Computed values

ordered KLiTe0.5S0.5 (Imma) / WC / E_form -1.23 eV atom⁻¹
NbRuN (P4/nmm) / PET-OMat-S (machine-learned potential) / E_form -0.56 eV atom⁻¹
ordered Mg0.5Cd0.5GeO3 (R3) / DFT (PBEsol) / E_form -1.89 eV atom⁻¹
RuNiSi4 (P4/mmm) / MACE-MPA-0 (machine-learned potential) (remark: doubtful: it relaxed to a cell whose proportions differ from the given one's by over 8%) / E_form -0.37 eV atom⁻¹
W2NiB2 (Immm) / r2SCAN meta-GGA / E_form -0.46 eV atom⁻¹
Ba2NBr (R-3m) / SCAN (remark: doubtful: it includes the strain energy of another functional's geometry) / E_form -1.52 eV atom⁻¹
Ga2CS (P63/mmc) / PET-OMat-S (machine-learned potential) / E_form 0.32 eV atom⁻¹
LaLiSi3 (I4mm) / DFT (PBEsol) / E_form -0.40 eV atom⁻¹
NiCu2Al (F-43m) / PET-OMat-S (machine-learned potential) / E_form -0.27 eV atom⁻¹
PdCuSn2 (P-3m1) / DFT (PBE) / E_form -0.27 eV atom⁻¹
Ti4Mo2CN (P-3m1) / DFT (PBE) (remark: doubtful: it includes the strain energy of another functional's geometry) / E_form -0.62 eV atom⁻¹
VFe2In (Fm-3m) / DFT (PBEsol) / E_form 0.03 eV atom⁻¹
CsSnAs (P63mc) / DFT-LDA / E_form -0.40 eV atom⁻¹
NiCu2Zn (P4/mmm) / DFT (PBEsol) / E_form -0.13 eV atom⁻¹
CO2 (I-42d) / DFT (PBE) (remark: doubtful: it includes the strain energy of another functional's geometry) / E_form -0.87 eV atom⁻¹
TaWNbRu (F-43m) / DFT (PBEsol) / E_form -0.11 eV atom⁻¹
MgCd2Se3 (P3m1) / DFT-LDA / E_form -0.77 eV atom⁻¹
C15 SrPt2 / LDA+SOC (remark: doubtful: it includes the strain energy of another functional's geometry) / E_form -0.85 eV atom⁻¹
ScAg2 (I4/mmm) / DFT (PBEsol) / E_form -0.33 eV atom⁻¹
ZnTe (R3m) / optB86b-vdW / E_form -0.41 eV atom⁻¹ [experiment: ZnTe (zincblende, F-43m): formation enthalpy = -120.5 kJ/mol (298 K)]
ZrTa2B6 (R-3m) / PET-OMAD-S (machine-learned potential) / E_form -0.86 eV atom⁻¹
NaN3 (R-3m), started as R-3m / r2SCAN meta-GGA (remark: doubtful) / E_form -0.18 eV atom⁻¹ [experiment: formation enthalpy = 22 kJ/mol (298 K)]
Pd2AuInSn (P3m1) / DFT (PBE) (remark: doubtful: it includes the strain energy of another functional's geometry) / E_form -0.34 eV atom⁻¹
TaNbC2 (P-6m2) / PET-OMat-S (machine-learned potential) / E_form -0.41 eV atom⁻¹
BeZnSeTe (P3m1) / DFT-LDA / E_form -0.53 eV atom⁻¹
ordered YCd0.75Hg0.25 (Im-3m) / DFT (PBEsol) / E_form -0.44 eV atom⁻¹
CdPbSnSe3 (P3m1) / PET-OMAD-S (machine-learned potential) / E_form -0.48 eV atom⁻¹
Ir3Cu (P-6m2) / DFT (PBEsol) / E_form 0.11 eV atom⁻¹
stishovite (SiO2) (P42/mnm) / revPBE / E_form -2.37 eV atom⁻¹ [experiment: formation enthalpy = -874.4 kJ/mol (stishovite, 298 K)]
TaWMo (I4mm) / DFT (PBEsol) / E_form -0.15 eV atom⁻¹
TiTaMo2 (Fm-3m) / WC (remark: doubtful: it includes the strain energy of another functional's geometry) / E_form -0.12 eV atom⁻¹
LaPt5 (P6/mmm) / r2SCAN meta-GGA / E_form -0.83 eV atom⁻¹